DFT results

r2SCAN+rVV10 shifted to the HSE06 gap run on Rb2PoSe4 (C2/m) finished: index of refraction at 589 nm approximately perpendicular to the bc-plane = 3.17, index of refraction along b at a wavelength of 589 nm = 3.31, refractive index at 5° from [001] at a wavelength of 589 nm = 3.42
r2SCAN+rVV10 shifted to the HSE06 gap run on RbAs4O6I (P6/mmm) finished: refractive index for 589 nm light polarised normal to the c axis = 2.17, refractive index for 589 nm light polarised parallel to the c-axis = 1.99
r2SCAN+rVV10 shifted to the HSE06 gap run on ordered AuSe0.5S0.5 (Cm) finished: refractive index at 589 nm for light polarized at 34° to a = 3.23, refractive index at 49° from [001] at a wavelength of 589 nm = 5.05, index of refraction along b at a wavelength of 589 nm = 6.25
r2SCAN+rVV10 shifted to the HSE06 gap run on SrYAgSe3 (Pnma) finished: real part of the refractive index for E ∥ a at 589 nm = 2.77, index of refraction along b at a wavelength of 589 nm = 2.81, refractive index for 589 nm light polarised parallel to the c-axis = 2.76
r2SCAN shifted to the HSE06 gap run on Ce(CO3)2 (I-42d) finished: refractive index for 589 nm light polarised normal to the c axis = 2.49, refractive index for 589 nm light polarised parallel to the c-axis = 2.50
r2SCAN shifted to the HSE06 gap run on KSr2IO6 (P21/c) finished: refractive index at 22° from [001] at a wavelength of 589 nm = 1.76, index of refraction along b at a wavelength of 589 nm = 1.78, refractive index at 589 nm for light polarized at 12° to a = 1.78
r2SCAN shifted to the HSE06 gap run on NaAu(IO3)4 (P1) finished: refractive index at 589 nm for light polarized at 9° to a = 2.00, principal refractive index at 589 nm (26° from b) = 2.16, refractive index at 17° from [001] at a wavelength of 589 nm = 2.23
r2SCAN+rVV10 shifted to the HSE06 gap run on Cs2SnO12H6 (P-3) finished: refractive index for 589 nm light polarised normal to the c axis = 1.68, refractive index for 589 nm light polarised parallel to the c-axis = 1.66
r2SCAN shifted to the HSE06 gap run on TlSrF5 (C2/c) finished: refractive index at 39° from [001] at a wavelength of 589 nm = 1.63, refractive index at 589 nm for light polarized at 41° to a = 1.66, index of refraction along b at a wavelength of 589 nm = 1.66
r2SCAN+rVV10 shifted to the HSE06 gap run on Fr4NpO5 (I4) finished: refractive index for 589 nm light polarised normal to the c axis = 1.93, refractive index for 589 nm light polarised parallel to the c-axis = 1.84
r2SCAN shifted to the HSE06 gap run on K5BrO6 (C2/m) finished: refractive index at 589 nm for light polarized at 9° to a = 1.75, index of refraction along b at a wavelength of 589 nm = 1.76, refractive index at 589 nm nearly normal to the ab plane = 1.77
r2SCAN+rVV10 shifted to the HSE06 gap run on K8I3BrCl4 (R-3m) finished: refractive index for 589 nm light polarised normal to the c axis = 1.66, refractive index for 589 nm light polarised parallel to the c-axis = 1.67